Computed values

borophosphosilicate glass (Si28B6P4O75, B:P:Si = 3:2:14), reaction Si-O + HBr → Si-Br + H-O of one molecule with one Si-O bond, at one 1.6 Å bond picked for a low product, with the attacked Si bonded to 4 O, and the leaving O to 1 B and 1 Si at an angle of 140° to the bond / transition-state theory on r2SCAN+rVV10 (remark: not checked against measurements; the glass is a bond-switching model; may be several orders of magnitude too high; rough, as the saddle's unstable mode wasn't resolved; no tunnelling or back reaction) / lg k at 25 °C (rate constant k in s⁻¹, reactant molecule already beside the bond) -20.0 / lg r at 25 °C (reaction frequency r per bond in s⁻¹, gas uptake equilibrated at 1 bar) -22.2